{"formula": "Ag3HfF7", "sg": "Cm", "case": "neutral Ag vacancy", "xc": "r2SCAN+rVV10", "net magnetic moment of the vacancy supercell relative to the pristine supercell [Bohr magnetons]": 0.99}
{"formula": "hexagonal titanium gallium nitride (Ti₄GaN₂)", "sg": "P6₃/mmc, No. 194", "xc": "r2SCAN", "magnetic moment per atom [μB/atom]": 0.00}
{"formula": "SrSCl", "sg": "Immm", "xc": "PBEsol, at the ground state's structure", "estimated depth of the Ce³⁺ 5d level below the conduction band edge [eV]": 0.78}
{"formula": "hexagonal barium zinc beryllium oxide (BaZnBe₂O₄)", "sg": "P6̄2c, No. 190", "xc": "HSE06", "magnetic moment per atom [μB/atom]": 0.00}
{"formula": "OsAl31", "sg": "Pm-3m", "case": "(100) surface", "xc": "r2SCAN", "surface energy per unit area [J/m^2]": 1.10}
{"formula": "trigonal GaO₃Si", "sg": "P3̄1m, No. 162", "xc": "HSE06", "calculated smallest direct gap [eV]": 5.44}
{"formula": "tetragonal copper mercury chromium oxide (Cu₃₂Hg₁₅CrO₆₄)", "sg": "I4̄, No. 82", "xc": "r2SCAN+U", "V/N [A^3/atom]": 10.9}
{"formula": "Hf3Zr6N", "sg": "Cmc21", "xc": "r2SCAN", "V/N [A^3/atom]": 21.2}
{"formula": "orthorhombic scandium titanium germanide (Sc₂Ti₃Ge₄)", "sg": "Pnma, No. 62", "xc": "r2SCAN", "formation energy per atom [eV/atom]": -0.86}
{"formula": "cubic rubidium praseodymium boride (RbPrB₁₂)", "sg": "Fm3̄m, No. 225", "case": "interstitial oxygen atom", "xc": "r2SCAN", "remark": "4f moments left out", "binding energy of a single interstitial O atom [eV]": 2.15, "change in cell volume induced by one extra oxygen atom [Å3]": 14.8, "M_tot(host cell + one O atom) − M_tot(host cell) [Bohr magnetons]": 0.00}
{"formula": "MgCdSi2P4", "sg": "I-4", "case": "Ir on Si's site", "xc": "r2SCAN, against HSE06's band edges", "donor transition level below the conduction band minimum [eV]": 0.96, "acceptor CTL w.r.t. VBM [eV]": 1.62, "min(ET − EV, EC − ET) for the deepest defect level [eV]": 0.96, "defect PL peak position [eV]": 0.94, "defect capture barrier Eb (classical) [eV]": 1.04}
{"formula": "tetragonal ordered Cd₀.₂₅Zn₀.₇₅Te", "sg": "I4̄2m, No. 121", "xc": "the study of doping limits (r2SCAN, against HSE06's band edges)", "VBM-referenced Fermi energy at the hole-doping limit [eV]": -0.46, "n-type pinning energy below the CBM [eV]": 0.139}
{"formula": "monoclinic vanadium boride (VB₃)", "sg": "C2/m, No. 12", "case": "dilute In dopant", "xc": "r2SCAN", "In solution energy E_sol [eV]": 5.39, "heat of solution of indium at its solubility limit [eV]": 5.39, "relaxation volume of the In solute [Å3]": 13.8}
{"formula": "rhombohedral strontium scandium oxide (Sr₃Sc₄O₉)", "sg": "R3, No. 146", "xc": "HSE06", "calculated Eg [eV]": 5.09}
{"formula": "InAl2N3", "sg": "Cmc21", "xc": "r2SCAN", "mass density [g/cm3]": 4.92, "energy relative to the most stable decomposition products [meV/atom]": 8, "cohesive energy of the solid [eV/atom]": 5.10}
{"formula": "trigonal F₇₂In₁₂P₁₁V", "sg": "P3̄m1, No. 164", "xc": "r2SCAN", "formation energy per atom [eV/atom]": -2.63}
{"formula": "CaMgPd", "sg": "Pnma", "case": "(100) surface", "xc": "r2SCAN", "electron work function [eV]": 2.66}
{"formula": "triclinic lanthanum scandium indium oxide (La₈Sc₇InO₂₄)", "sg": "P1̄, No. 2", "case": "(111̄)-oriented surface", "xc": "r2SCAN", "surface energy per unit area [J/m^2]": 1.31}
{"formula": "orthorhombic terbium titanium nitride (TbTi₄N₆)", "sg": "Cmcm, No. 63", "xc": "r2SCAN", "V/N [A^3/atom]": 10.5}
{"formula": "cubic hafnium gold nitride (Hf₃AuN)", "sg": "Pm3̄m, No. 221", "xc": "r2SCAN+rVV10", "shear modulus [GPa]": 96, "E [GPa]": 247}
{"formula": "hexagonal Sm₂RuOs₃ intermetallic", "sg": "P6₃/mmc, No. 194", "xc": "r2SCAN", "Wulff shape elongation": 1, "degree of flatness of the equilibrium particle shape": 1.096, "percentage area of the main crystallographic form in the equilibrium habit [%]": 32, "weighted surface energy γ̄ (Wulff shape) [J/m^2]": 2.01, "sphericity of the Wulff shape": 0.97}
{"formula": "orthorhombic Ba₃Sn₅ intermetallic", "sg": "Cmcm, No. 63", "case": "(110)-oriented surface", "xc": "r2SCAN", "electron work function [eV]": 2.93}
{"formula": "rhombohedral zinc lead bismuth antimonide (ZnPbBiSb)", "sg": "R3m, No. 160", "case": "(101̄1)-oriented surface", "xc": "r2SCAN+rVV10", "surface energy per unit area [J/m^2]": 0.45}
{"formula": "chalcopyrite AlCuSe₂", "xc": "HSE06 with spin-orbit coupling where it matters, averaged at 300 K, over all directions", "average hole effective mass (HSE06) [mₑ]": 0.82}
{"formula": "tetragonal ZrVZn intermetallic", "sg": "I4/mmm, No. 139", "xc": "r2SCAN+rVV10", "maximum local moment m_max [Bohr magnetons]": 1.59, "magnetisation μ0M [T]": 0.00, "modulus of the electron spin polarization P(EF) [%]": 0.00, "energetic preference for ferromagnetism over the lowest-lying alternative ordering [meV per magnetic atom]": -66}
{"formula": "tetragonal BeCd₄Mg₈S₁₆Zn₃", "sg": "I4̄m2, No. 119", "xc": "r2SCANh", "formation energy per atom [eV/atom]": -1.30}
{"formula": "Co14Au", "sg": "P42/mnm", "xc": "r2SCAN", "shear modulus [GPa]": 49, "E [GPa]": 135}
{"formula": "Na2Ti3O7-type Li₂O₇Ti₃", "xc": "r2SCAN", "formation energy per atom [eV/atom]": -3.08}
{"formula": "triclinic lithium vanadium oxide (LiV₄O₁₀)", "sg": "P1̄, No. 2", "xc": "r2SCAN+U", "mass density [g/cm3]": 3.30, "energy relative to the most stable decomposition products [meV/atom]": 28}
{"formula": "hexagonal BaNi₂Al₃ intermetallic", "sg": "P6/mmm, No. 191", "case": "(202̄1)-oriented surface, no spin", "xc": "r2SCAN", "remark": "perhaps lowered by a distortion", "surface energy per unit area [J/m^2]": 0.62}
{"formula": "Sc6Ga2N", "sg": "Fm-3m", "case": "(111) surface", "xc": "r2SCAN", "electron work function [eV]": 3.76}
{"formula": "cubic ordered InAs₀.₂₅P₀.₇₅", "sg": "P4̄3m, No. 215", "case": "interstitial aluminum atom", "xc": "the study of a defect (r2SCAN+rVV10, against HSE06's band edges)", "energy of formation of the defect with the Fermi energy at the gap centre, in the growth limit that favours it [eV]": 2.41, "midgap interstitial formation energy E_form relative to the elemental phase [eV]": 1.65}